- CrNb2CN2 (space group I4/mmm): HSE06 net magnetic moment μ 0.3 μB per atom
- MnPd3 (space group P6_3/mmc): LDA (remark: doubtful) spin polarization around the Fermi energy -0.33 %
- Sr3PtIn3Sn2 (space group P-62m), ε_[0001] = -0.5%, uniaxial: PBEsol DOS near EF (about ±0.2 eV) 0.382 states/eV per atom, energy relative to the unstrained structure 0.150 meV/atom, longitudinal stress in uniaxial tension (+) or compression (−) -0.381 GPa
- Ba2CdIn7 (space group P-4m2): r2SCAN a-axis lattice constant 4.951 Å, length of lattice vector c 12.19 Å, density 6.619 g/cm³, average nearest-neighbour interatomic distance 3.074 Å